[DFT (r2SCAN)] BiMnS2Cl(001) surface (space group No. 62), outermost layer Mn, subsurface S: shift of the outer Mn atoms toward the vacuum, relative to the slab midplane = -1.68 Å
[DFT (r2SCAN)] NaNd2OsO6(001) surface (space group No. 14), outermost layer a half-occupied layer of Nd, subsurface O, O, O, NaOs, O, O, O, 2 Nd and O (remark: 4f moments left out): magnetization integrated within the sphere around each topmost Os atom = 1.31 μB
[r2SCAN+rVV10 with HSE06 band edges] BaCaMgSbP (space group No. 36), hydrogen at an interstitial site, at the chemical potential limit most favorable to the defect: ΔEf(q = +1) with the Fermi energy at the VBM = 0.45 eV, ΔEf(q = -1) with the Fermi energy at the VBM = 1.60 eV
[CCSD(T) embedded in RPA+] BN, Mo migration by the interstitial mechanism, zinc-blende, charge +2 (remark: this method missed its lab check): Em (3D) = 1.68 eV
[hybrid DFT (HSE06)] IrSbS0.25Te0.75 (space group No. 198), disordered solid solution: computed electronic band gap Eg with SOC included = 1.43 eV, computed lowest direct bandgap = 1.82 eV, computed bandgap bowing coefficient b = 0.38 eV, band gap bowing with SOC = 0.30 eV
[DFT (r2SCAN)] RbSbBrF3 (space group P-1), (001) surface, ending in Br over Sb: shift of the outer Br atoms toward the vacuum, relative to the slab midplane = -0.30 Å
[DFT (r2SCAN)] Mg2V2O7 (space group P-1), (01-1) surface, ending in O over O: computed surface bandgap Eg = 2.09 eV
[r2SCAN with HSE06 band edges] Bi3Al5O12 (space group No. 230), bismuth self-interstitial, at the chemical potential limit most favorable to the defect: defect formation energy at mid-gap = 6.89 eV
[r2SCAN with HSE06 band edges] KH3Se2O8 (space group No. 14), hydrogen self-interstitial: unpaired-spin count for q = +1 = 0.00, unpaired-spin count for q = 0 = 1, unpaired-spin count for q = -1 = 0.00
[r2SCAN with HSE06 band edges] Zn2TaN3 (space group Cmc21), Zn on N's site, site 4a at 0 0.35 0.86 (remark: further charges may be stable): (0/−) defect level above the top of the valence band = 2.56 eV, (0/−) defect level below the bottom of the conduction band = 0.93 eV, (−/2−) defect level above the top of the valence band = 3.28 eV, (−/2−) defect level below the bottom of the conduction band = 0.22 eV
[DFT (r2SCAN)] Sr3Zr2O7 (space group I4/mmm), (100) surface, ending in Sr3Zr2O7 over Sr3Zr2O7: shift of the outer Zr atoms toward the vacuum, relative to the slab midplane = -0.11 Å
[r2SCAN with HSE06 band edges] Cu2ZnSiS4 (space group Pmn21), P on Si's site: unpaired-spin count for q = +1 = 0.00, unpaired-spin count for q = 0 = 1, unpaired-spin count for q = -1 = 0.00